{"formula": "Ca2AgSi3", "sg": "Fmmm", "xc": "PBE", "theoretical electronic band gap [eV]": 0.00}
{"formula": "rhombohedral BiNiO3", "sg": "R3c, no. 161", "xc": "a study of an altermagnet's splitting in HSE06 (with r2SCAN+U's k-mesh correction)", "remark": "from a coarse k-mesh", "mean AM spin splitting at the HSE06 level [eV]": 0.031}
{"formula": "tetragonal LaEuScO4", "sg": "I4mm, no. 107", "xc": "r2SCAN", "remark": "the magnetic order is undecided", "largest atomic magnetic moment [μB]": 6.62, "μ_0M [T]": 0.81, "ferromagnetic stabilization energy relative to the lowest competing magnetic order [meV per magnetic atom]": 1}
{"formula": "hexagonal SrLaNi4Pt6", "sg": "P6/mmm, no. 191", "case": "double counting: fixed, kelvin: 600", "xc": "PBEsol+DMFT at 600 K with a fixed double counting, paramagnetic", "DMFT bandgap E_g in the PM phase [eV]": 0.0, "DMFT mass renormalization": 1.4, "DMFT electronic specific heat coefficient per formula unit [mJ/(mol K²)]": 34.4, "largest persistent on-site moment along one axis in the paramagnetic DMFT solution [μB]": 0.2, "highest DMFT-calculated instantaneous local moment along the quantization axis [μB]": 1.04}
{"formula": "hexagonal Zr5Bi3O", "sg": "P63/mcm, no. 193", "xc": "PBEsol", "net spin moment [μB per atom]": 0.00}
{"formula": "cubic LiLaEuCd", "sg": "F-43m, no. 216", "xc": "r2SCAN", "net spin moment [μB per atom]": 0.00}
{"formula": "tetragonal Mg2RhH5", "sg": "P4/nmm, no. 129", "xc": "r2SCAN", "net spin moment [μB per atom]": 0.00}
{"formula": "tetragonal Pb2HfTiO6", "sg": "P4mm, no. 99", "xc": "HSE06", "heat of formation [eV per atom]": -2.47}